Computed values

According to r2SCAN meta-GGA, a neutral Au vacancy defect (site 4 of 4) in Au4CuInSn6 in R3 (pure-element reservoirs, 24-atom supercell) has an energy of formation of 0.67 eV.

At the r2SCAN meta-GGA level, neutral Xe in an interstitial position in CaIrSr2 in Pnma (pure-element reservoirs, 32-atom supercell) shows an energy of formation of 3.28 eV.

At the OFR2 level, a neutral Hf-on-Ir antisite in Al3Hf2Ir in R-3m (pure-element reservoirs, 24-atom supercell) shows an energy of formation of 2.96 eV.

According to r2SCAN meta-GGA, a neutral Ir vacancy defect (next to 12 Ir) in Ir7Rh in Fm-3m (Rh-rich limit, 32-atom supercell) (remark: doubtful) has an energy of formation of 1.81 eV.

At the DFT (PBEsol) level, a neutral H vacancy defect in CrHO2 in Cc (pure-element reservoirs, 32-atom supercell) (remark: doubtful: it relaxed to a cell whose proportions differ from the given one's by over 8%) shows an energy of formation of 1.09 eV.

According to HSE06 hybrid DFT, a neutral Ta vacancy in ZrTiTa2Si8 in Amm2 (36-atom cell, from the pure elements) (remark: doubtful: it includes the strain energy of another functional's geometry) has an energy of formation of 1.11 eV.

According to vdW-DF2, a neutral Pd vacancy defect in Pd2S3 in Pmmn (Pd-rich limit, 30-atom supercell) (remark: doubtful: it includes the strain energy of another functional's geometry) has an energy of formation of 0.61 eV.

At the PET-OMAD-S (machine-learned potential) level, a neutral Sb vacancy defect in Au3In2Sb in C2/m (pure-element reservoirs, 36-atom supercell) shows an energy of formation of 1.09 eV.

At the DFT-LDA level, a neutral N vacancy defect (site 2 of 4) in AlInN6Sc4 in P2/m (pure-element reservoirs, 24-atom supercell) (remark: doubtful: it includes the strain energy of another functional's geometry) shows an energy of formation of 3.03 eV.

At the PET-MAD-S 1.6 (machine-learned potential) level, a neutral Al vacancy defect (site 2 of 2) in AlGaIn2P4 in Pm (pure-element reservoirs, 32-atom supercell) (remark: doubtful: the cell, or its vacuum, may be too small for this result) shows an energy of formation of 3.83 eV.

According to PET-MAD-S 1.6 (machine-learned potential), a neutral Ga-on-La antisite in Cu2GaGeLa in I4mm (pure-element reservoirs, 25-atom supercell) has an energy of formation of 3.73 eV.

According to HSE06 hybrid DFT, neutral H in an interstitial position in Ge4Si9Sn in R3m (pure-element reservoirs, 42-atom supercell) (remark: doubtful: it includes the strain energy of another functional's geometry) has an energy of formation of 1.61 eV.

At the SOGGA level, a neutral Ca-on-Ni antisite (site 2 of 4) in Ca3Ni8Y in Cm (pure-element reservoirs, 36-atom supercell) (remark: doubtful: it includes the strain energy of another functional's geometry) shows an energy of formation of 2.00 eV.

At the PET-OMat-S (machine-learned potential) level, a neutral P vacancy defect (4-fold site) in MnNi4P3Y2 in P-4m2 (pure-element reservoirs, 40-atom supercell) shows an energy of formation of 3.70 eV.

According to r2SCAN-L, neutral Ne in an interstitial position in O4WZr in I4_1/amd (pure-element reservoirs, 24-atom supercell) (remark: doubtful: it includes the strain energy of another functional's geometry) has an energy of formation of 3.50 eV.

According to r2SCAN meta-GGA, a neutral Ga-on-Ir antisite (site 2 of 3) in Y2Ir4GaGe3 in P-4m2 (30-atom cell, from the pure elements) has an energy of formation of 1.57 eV.

At the AM05 level, a neutral Ba-on-Ga antisite (site 2 of 5) in Ba2Ga7In in P-4m2 (pure-element reservoirs, 30-atom supercell) (remark: doubtful: it includes the strain energy of another functional's geometry) shows an energy of formation of 1.42 eV.

According to DFT (PBEsol), a neutral Te vacancy in wurtzite CdTe in P63mc (36-atom cell, Te-rich) (remark: doubtful) has an energy of formation of 2.59 eV.

At the r2SCAN+D3(BJ)-ATM level, a neutral O vacancy defect (5-fold site) in O5Sc4 in I4/m (Sc-rich limit, 36-atom supercell) (remark: doubtful: it includes the strain energy of another functional's geometry) shows an energy of formation of 0.69 eV.

According to PET-OMAD-S (machine-learned potential), a neutral Ca vacancy defect in AlCaSiZn2 in I-4m2 (pure-element reservoirs, 25-atom supercell) has an energy of formation of 2.73 eV.

According to DFT (PBEsol), a neutral Hf vacancy defect in Ga9Hf2Mg in P4/mmm (pure-element reservoirs, 24-atom supercell) has an energy of formation of 1.41 eV.

At the HSE06+D3(BJ) level, a neutral Se vacancy defect (site 9 of 9) in Pt5SSe9 in P3m1 (pure-element reservoirs, 60-atom supercell) (remark: doubtful: it includes the strain energy of another functional's geometry) shows an energy of formation of 2.63 eV.

At the MACE-MPA-0 (machine-learned potential) level, a neutral Zn vacancy defect in AlPd4ZnZr2 in P-3m1 (pure-element reservoirs, 72-atom supercell) shows an energy of formation of 1.65 eV.

According to HSE06 hybrid DFT, a neutral Te-on-S antisite (site 2 of 3) in Cd2Hg2S3Te in Pm (pure-element reservoirs, 32-atom supercell) (remark: doubtful: it includes the strain energy of another functional's geometry) has an energy of formation of 0.22 eV.